{"compound": "ScSn4TiZr4", "space_group": "P4/m, no. 83", "method": "r²SCAN", "crystallographic density Dx [g/cm3]": 6.889, "nearest-neighbor distance averaged over all atoms [Å]": 2.895, "unit-cell parameter a [Å]": 7.521, "lattice parameter c [Å]": 3.974, "⟨d⟩ from the Sn site to its 9 NNs [Å]": 2.962}